DFT results

crystal & symmetry & system & method & largest shift of a host atom [Å] \\
\hline
CsHgAlF$_{6}$ & P312, #149 & neutral Hg self-interstitial (Hg$_{\mathrm{i}}$), 27-atom cell & r²SCAN & 3.078 \\